First-principles data

r2SCAN gives ZrScB24 (space group No. 166) (remark: metallic, and in good metals electrons carry most of the heat) a B/G ratio of 1.10, a longitudinal sound velocity of 12.6 km s⁻¹, a shear wave velocity of 8.05 km s⁻¹, an average sound velocity of 8.84 km s⁻¹, a Debye temperature θ_D of 1328 K and a κ_ph,min of 4.1 W/mK.

r2SCAN gives Zn2Au2Mg2Sr (space group No. 166) (remark: metallic, and in good metals electrons carry most of the heat) a B/G ratio of 2.46, a longitudinal sound velocity of 3.54 km s⁻¹, a shear wave velocity of 1.82 km s⁻¹, an average sound velocity of 2.03 km s⁻¹, a Debye temperature θ_D of 217 K and a κ_ph,min of 0.51 W/mK.